DFT results

Compound, Space group, System, Functional, Result
RuIr, #123, -, LDA, DOS near E_F (about ±0.2 eV) 0.855 states/eV per atom; average Fermi velocity 7.299 10⁵ m/s
AlB2-type ZrB₂, #191, -, r²SCAN, DOS near E_F (about ±0.2 eV) 0.099 states/eV per atom
cubic ZrN, -, +3.6% biaxial (001) strain at constant perpendicular cell length, LDA+SOC, DOS near E_F (about ±0.2 eV) 0.352 states/eV per atom; average Fermi velocity 9.662 10⁵ m/s
WMoCSi, #25, -, revTPSS, DOS near E_F (about ±0.2 eV) 0.464 states/eV per atom; average Fermi velocity 3.892 10⁵ m/s